Calculated properties

[vdW-DF-cx] CaAuCu4 (F-43m), neutral Ca-on-Au antisite, 24-atom cell, from the pure elements (remark: doubtful: it includes the strain energy of another functional's geometry): ΔEf = 0.68 eV
[r2SCAN] MoTlOCl4, point defect N_O in a sheet, 1 in 4: IP = 6.61 eV
[EAM (force field)] Ta3W2Mo3 (Immm, No. 71): lowest zone-centre optic mode frequency (negative when imaginary) = 74.62 cm⁻¹
[HSE06] Ba2HfNbO6 (Fm-3m, No. 225) (remark: doubtful: it includes the strain energy of another functional's geometry): ΔEf = -3.22 eV/atom